With r2SCAN-D4/SMD//B3LYP-D4 with 12 explicit outer waters, we obtain for [Co(H2O)6]^2+ + C2H3N3 <=> [Co(C2H3N3)(H2O)5]^2+ + H2O (aqueous) (ligand, in any protonation state: 1,2,3-triazole) (remark: the same calculation in ωB97M-V/SMD missed its lab check; the method's mean absolute error on like measurements is 1.9 log units) a log stability constant (log₁₀ K) at 25 °C of 2.0.
Calculations on the reaction Ti(CH3CH(CH3)O)2* → Ti(CH3CH(CH3)O)* + CH3CH(CH3)O* on N/Ti-terminated TiN(100) with harmonic transition-state theory on r2SCAN+rVV10//rev-vdW-DF2 (remark: the same calculation in rev-vdW-DF2 missed its lab check on barriers) yield a log10 of the forward rate constant in s⁻¹ at 200 °C of -10.4, a log10 of the forward rate constant in s⁻¹ at 300 °C of -6.3, a log10 of the forward rate constant in s⁻¹ at 400 °C of -3.5 and a log10 of the reverse rate constant in s⁻¹ at 300 °C, per site at unit coverages of 8.3.
With LAK on r2SCAN geometries, we obtain for an H atom (neighbours Ga at 1.64 Å (which has 3 O), Ga at 1.83 Å (4 O); nearest O at 2.60 and 2.64 Å) at an O vacancy holding one H (charge 0; as H on metal; the missing O was bonded to 1 In and 2 Ga; nearest metals Ga at 1.9 Å, Ga at 1.9 Å, Zn at 3.0 Å, Ga at 3.1 Å and Ga at 3.2 Å) in In-Ga-Zn oxide (amorphous, 1:2:1 metal atomic ratio) (remark: a learned potential made the glass; this form is never the stable one in HSE06) an atomic s spin population ρs in the PAW sphere of 0.002 electrons.
Calculations on the reaction CH3Cl* → CH3* + Cl* on Sc/Si-terminated ScSi(010) (axes c < a < b) with harmonic transition-state theory on optB88-vdW//rev-vdW-DF2 (remark: the same calculation in rev-vdW-DF2 missed its lab check on barriers; the program warned about an electronic state) yield a log10 of the forward rate constant in s⁻¹ at 200 °C of 11.9, a log10 of the forward rate constant in s⁻¹ at 300 °C of 12.0, a log10 of the forward rate constant in s⁻¹ at 400 °C of 12.0 and a log10 of the reverse rate constant in s⁻¹ at 300 °C, per site at unit coverages of -12.4.
Calculations on one Ti atom on free-standing graphene with a six-atom hole (one ring) with r2SCAN+rVV10 (remark: not checked against measurements; the atom falls into the opening, which then holds it; leaving the opening costs more) yield a permeation barrier across the sheet, referenced to the landing site of 0.00 eV.
Calculations on the [1-10] symmetric tilt boundary Σ11(332) in FCC Rh with DFT-r2SCAN yield a shortest Rh–Rh interatomic distance of 2.46 angstrom.
Calculations on the Σ19 (116)[1-10] symmetric tilt grain boundary in CsCl-type IrAl with RPBE (remark: not checked against measurements) yield a grain boundary energy of 1.089 J m-2.
Calculations on Hf0.5Zr0.5O2 in the tetragonal P42/nmc structure with Mg replacing 6.25% of the cations, charge-balanced by vacancies on 3.12% of the O sites (no applied stress, one SQS realization with cell contents Hf15Zr15Mg2O62) with DFT-HSE06 (remark: not checked against measurements; the tetragonal cell is distorted, and is tetragonal only on average) yield a calculated E_gap (counting any defect levels) of 5.78 eV.
With r2SCAN-D4/SMD//B3LYP-D4 with 12 explicit outer waters, we obtain for the half-reaction [VOCl(H2O)4]⁺(aq) + H⁺(aq) + e⁻ → [VCl(OH)(H2O)4]⁺(aq) (remark: the method's mean absolute error on like measurements is 0.30 V) a standard electrode potential relative to the standard hydrogen electrode (SHE) of 0.25 V.
With r2SCAN+rVV10, we obtain for a Si atom (bonded to 4 Cl, and to O of the surface) of intact adsorbed SiCl4 on bare a-InGaZnO4 (adsorbate coverage of 0.86 per nm²) (remark: one small patch, and a learned potential made the glass; at best metastable, as a reacted form is lower) a min. Si-Cl bond distance of 2.08 angstrom, a Si-Cl bond length (max) of 2.28 angstrom, a Si(adsorbate)-O(surface) bond distance of 1.74 angstrom and a vertical position with respect to the top non-H surface atom prior to adsorption of -0.1 angstrom.
With r2SCAN+rVV10//rev-vdW-DF2, we obtain for Mo(C6H6)2 adsorbed on Mo/N-terminated β-Mo2N(001) (remark: the same calculation in rev-vdW-DF2 missed its lab check on binding energies) a harmonic Gibbs free energy of adsorption at 10 Pa and 200 °C of -0.69 eV, a harmonic Gibbs free energy of adsorption at 10 Pa and 300 °C of -0.42 eV and a harmonic Gibbs free energy of adsorption at 10 Pa and 400 °C of -0.15 eV.
Calculations on the molybdenum cobalt boride MoCo2B4 (space group Immm) (r2SCAN-relaxed structure, a < b < c) with HSE06 + Boltzmann transport with a constant mean free path (remark: not checked against measurements) yield an orbital MR (B ⊥ I, Bλ = 100 T nm, three-axis average) of 0.58 %, an orbital MR (B ⊥ I, Bλ = 1000 T nm, three-axis average) of 24 %, a longitudinal orbital magnetoresistance Δρ/ρ at Bℓ = 100 T nm, averaged over three axes of 0.26 % and a longitudinal orbital magnetoresistance Δρ/ρ at Bℓ = 1000 T nm, averaged over three axes of 11 %.